DFT results

| Compound | Symmetry | Case | Functional | Remark | Result |
|---|---|---|---|---|---|
| beta-trisilicon tetranitride | P6_3/m | Si antisite on the N site (Si(N)), N site, CN = 3 (Si), d_avg = 1.74 Å, M = 1 μB (q = 0), 0 μB (q = -1), metastable at q = 0 | DD-r²SCAN | one charge is never the lowest (negative U) | ΔQ (0/-1) 3.49 amu^½ Å; max. atomic displacement, 0/-1 0.55 Å |
| monoclinic hafnium(IV) oxide | - | Ni on the Hf site (Ni(Hf)), spin magnetic moments of 2 and 1 μB in charge states +2 and +1, respectively | r2SCAN | the same atoms are lower as another defect; one charge would lose its carrier to a band | ΔQ (+2/+1) 2.31 amu^½ Å; max. atomic displacement, +2/+1 0.13 Å |
| InGaZnO4 | P2/m | Se on O's site, with its cations ordered, on the O site with 1 Ga + 3 In neighbours at a mean 2.15 Å, net spin 0 μB at charge +6 and 1 μB at charge +5, in a metastable form at charge +6 | DD-r²SCAN | it has rearranged away from the named sites; the same atoms are lower as another defect; one charge is never the lowest (negative U); an unsure charge correction | ΔQ (+6/+5) 8.56 amu^½ Å; max. atomic displacement, +6/+5 0.88 Å |
| 4H-carborundum | - | vacancy–vacancy defect pair (V(C)–V(C)), at the h site of C and the k site of C, spin moment 0 μB in charge state +2 and 1 μB in charge state +1 | HISS | - | ΔQ (+2/+1) 1.56 amu^½ Å; max. atomic displacement, +2/+1 0.19 Å |